When B substituting for Si at the coincidence interface of C54 TiSi2(001) with two sheets of graphene (substituting for Si 1.9 Å from the interface plane, one solute atom per 0.59 nm², matched at 1:4 surface cells, rotated by 0.1°, graphene strained by -2.8% and -3.4%, with a the shortest axis and c the longest) is calculated with r2SCAN+rVV10 (remark: not checked against measurements; an idealized interface, with no sites tried inside the graphene), the segregation energy from a substitutional site in bulk TiSi2 (negative if bound) is -1.39 eV.